Computed values

With PBEsol, we obtain for a (0001) film of Y3Co2 (about 12 Å thick, with La for the outermost Y) a theoretical VBM–CBM gap of 0.00 eV.
With PBEsol, we obtain for the (001) surface of Pd2Ni in I4/mmm (5.4 Å film) a theoretical VBM–CBM gap of 0.00 eV.
Calculations on a (11-20)-oriented film of Al3GaP3As (with a thickness of about 10 Å, orientation given in the ordered crystal's own axes) with PBEsol yield a theoretical VBM–CBM gap of 1.59 eV.
With HSE06, we obtain for the (010) surface plane of Pd2Ta in Immm (5.8-Å-thick slab) a theoretical VBM–CBM gap of 0.00 eV.